perovskite CaTiO3 with 6 Zr for Ti in 8 formula units, one quasi-random cell, stress-free / HSE06 on r²SCAN+rVV10 geometries (remark: not checked against measurements) / energy relative to 0.25 perovskite CaTiO3 + 0.75 perovskite CaZrO3: 55.8 meV per formula unit